Calculated properties

K2MgH4 [I4/mmm], (001) surface plane, 13.4-Å-thick slab by r2SCAN → ionization potential 3.80 eV